DFT results

According to r²SCAN+rVV10, NbTaTe₄ [P-6m2] has a hyperbolic spectral bandwidth Δ(ħω) of 0.05 eV and a mean imaginary dielectric constant ε₂ due to interband transitions at wavelengths of 800 to 2500 nm of 6.3.
At the r2SCAN level, Sr2Pd4Sn3Si [P-4m2] shows a hyperbolic spectral bandwidth Δ(ħω) of 0.00 eV and a mean imaginary dielectric constant ε₂ due to interband transitions at wavelengths of 800 to 2500 nm of 39.
According to r2SCAN, Al₃Ni₂Er [P6/mmm] has a hyperbolic spectral bandwidth Δ(ħω) of 0.00 eV and a mean imaginary dielectric constant ε₂ due to interband transitions at wavelengths of 800 to 2500 nm of 40.
At the r2SCAN level, Cu₃Sr [Pmmn] shows a hyperbolic spectral bandwidth Δ(ħω) of 0.24 eV and a mean imaginary dielectric constant ε₂ due to interband transitions at wavelengths of 800 to 2500 nm of 24.
According to r²SCAN+rVV10, PtNi₂Te₆ [C2/m] has a hyperbolic spectral bandwidth Δ(ħω) of 0.00 eV and a mean imaginary dielectric constant ε₂ due to interband transitions at wavelengths of 800 to 2500 nm of 42.
At the r2SCAN level, Zn₂CuPt [P4/mmm] shows a hyperbolic spectral bandwidth Δ(ħω) of 0.00 eV and a mean imaginary dielectric constant ε₂ due to interband transitions at wavelengths of 800 to 2500 nm of 24.
According to r2SCAN, Au₄LaGe₂ [P4₂/mnm] has a hyperbolic spectral bandwidth Δ(ħω) of 0.00 eV and a mean imaginary dielectric constant ε₂ due to interband transitions at wavelengths of 800 to 2500 nm of 36.
According to r2SCAN, SnLa₂Ca [P4/mmm] has a hyperbolic spectral bandwidth Δ(ħω) of 0.00 eV and a mean imaginary dielectric constant ε₂ due to interband transitions at wavelengths of 800 to 2500 nm of 28.
At the r2SCAN level, Al₅Ga₇ [C2/m] shows a hyperbolic spectral bandwidth Δ(ħω) of 0.00 eV and a mean imaginary dielectric constant ε₂ due to interband transitions at wavelengths of 800 to 2500 nm of 118.
At the r2SCAN level, AgPdYSi₂ [I-4m2] shows a hyperbolic spectral bandwidth Δ(ħω) of 0.00 eV and a mean imaginary dielectric constant ε₂ due to interband transitions at wavelengths of 800 to 2500 nm of 21.
According to r2SCAN, GaRuCa₂N [P4/mmm] has a hyperbolic spectral bandwidth Δ(ħω) of 0.06 eV and a mean imaginary dielectric constant ε₂ due to interband transitions at wavelengths of 800 to 2500 nm of 40.
At the r2SCAN level, Y₆C₂NTe₃ [C2/m] shows a hyperbolic spectral bandwidth Δ(ħω) of 0.30 eV and a mean imaginary dielectric constant ε₂ due to interband transitions at wavelengths of 800 to 2500 nm of 0.66.